Calculated properties

As measured, ZrC (Fm-3m) has a longitudinal speed of sound of 8.24 km/s (298 K) and a Debye temperature of 587 K (diffraction). PET-MAD-S 1.6 (machine-learned potential) gives rock-salt zirconium carbide an isotropic aggregate VP of 8.011 km s⁻¹, a speed of sound (shear waves, polycrystal) of 4.887 km s⁻¹ and a ΘD (elastic) of 680.4 K.

PET-OMat-S (machine-learned potential) predicts that La3AlC (Pm-3m) has an isotropic aggregate VP of 4.295 km s⁻¹, a speed of sound (shear waves, polycrystal) of 2.541 km s⁻¹ and a ΘD (elastic) of 275.6 K.

As measured, unstrained CdS (P63mc) has a Debye temperature of 215 K (from elastic constants, low-temperature limit, T = 0). As measured, unstrained CdS (wurtzite, P63mc) has a longitudinal speed of sound of 4.24 km/s and a transverse speed of sound of 1.84 km/s. SevenNet-l3i5 (machine-learned potential) gives CdS (F-43m) (on the lattice of CdSe) an isotropic aggregate VP of 3.587 km s⁻¹, a speed of sound (shear waves, polycrystal) of 2.134 km s⁻¹ and a ΘD (elastic) of 226.5 K.

PET-OMat-S (machine-learned potential) gives BaPtBi (P2_13) an isotropic aggregate VP of 2.590 km s⁻¹, a speed of sound (shear waves, polycrystal) of 1.062 km s⁻¹ and a ΘD (elastic) of 111.3 K.

optB88-vdW gives CuAu-ordered Ga0.5Al0.5As an isotropic aggregate VP of 5.226 km s⁻¹, a speed of sound (shear waves, polycrystal) of 3.066 km s⁻¹ and a ΘD (elastic) of 351.7 K.

Measurements on Fe (Im-3m) find a longitudinal speed of sound of 5950 m/s, or 5.95 km/s (293 K). Measurements on Fe (bcc, Im-3m) find a transverse speed of sound of 3226 m/s (polycrystal). Measurements on Fe (phase not stated) find a Debye temperature of 470 K (low-temperature limit, approximate). SevenNet-l3i5 (machine-learned potential) predicts that Fe (iron) (Fm-3m) has an isotropic aggregate VP of 4.970 km s⁻¹, a speed of sound (shear waves, polycrystal) of 2.813 km s⁻¹ and a ΘD (elastic) of 423.3 K.

Experiment gives unstrained PdCu3 (Fm-3m) a Debye temperature of 323 K (calorimetric, disordered). EAM (force field) gives Cu3Au-type PdCu3 (same cell size and shape as AuCu3) an isotropic aggregate VP of 3.894 km s⁻¹, a speed of sound (shear waves, polycrystal) of 1.557 km s⁻¹ and a ΘD (elastic) of 222.3 K.

PET-MAD-S 1.6 (machine-learned potential) gives ZrPtGe (F-43m) an isotropic aggregate VP of 4.586 km s⁻¹, a speed of sound (shear waves, polycrystal) of 2.281 km s⁻¹ and a ΘD (elastic) of 282.6 K.

In the lab, Ge (Fd-3m) shows a longitudinal speed of sound of 5.32 km/s and a transverse speed of sound of 3.18 km/s (298 K, quasi-isotropic). In the lab, Ge (diamond structure, Fd-3m) shows a Debye temperature of 370 K (approximate value). DFT-PBEsol gives Ge (germanium) (Ia-3) an isotropic aggregate VP of 4.530 km s⁻¹, a speed of sound (shear waves, polycrystal) of 2.598 km s⁻¹ and a ΘD (elastic) of 311.6 K.

MACE-MPA-0 (machine-learned potential) predicts that ordered Ti2Mg0.5Zn0.5S4 (F-43m) has an isotropic aggregate VP of 6.055 km s⁻¹, a speed of sound (shear waves, polycrystal) of 2.874 km s⁻¹ and a ΘD (elastic) of 360.0 K.

DFT-PBE predicts that InGa4AlN6 (Cm) has an isotropic aggregate VP of 7.140 km s⁻¹, a speed of sound (shear waves, polycrystal) of 4.063 km s⁻¹ and a ΘD (elastic) of 584.1 K.

When unstrained VN (NaCl type, Fm-3m) is measured, the Debye temperature is 527 K (298 K, diffraction, X-ray Debye-Waller factors). PET-OMat-S (machine-learned potential) predicts that rock-salt vanadium nitride (same cell size and shape as TiN) has an isotropic aggregate VP of 8.347 km s⁻¹, a speed of sound (shear waves, polycrystal) of 5.061 km s⁻¹ and a ΘD (elastic) of 782.8 K.